crystal & case & functional & remark & result \\
\hline
nitrogen substituting for oxygen in amorphous InGaZnO$_{4}$ & first shell of the O site before the defect is introduced: Ga at 1.92 Å, Zn at 1.94, 1.99 and 2.06 Å & DD-PBE0 & a learned potential made the glass; not checked against measurements, and a related check on crystals missed; a single hole may be bound too weakly; one site in one model & (+/0) level's depth below the conduction band minimum 1.40 eV; (0/-) level's depth below the conduction band minimum 1.81 eV; (+/0) level relative to the valence band maximum 2.02 eV; (0/-) level relative to the valence band maximum 1.62 eV \\
reaction Rh(acac)3* + H* → Rh(acac)2* + Hacac* on Rh(211) & Hacac: acetylacetone (enol), acac: acetylacetonate & rev-vdW-DF2 & this method puts whole depositions too far uphill & reaction energy relative to isolated adsorbed species, without coadsorbate interactions -2.03 eV \\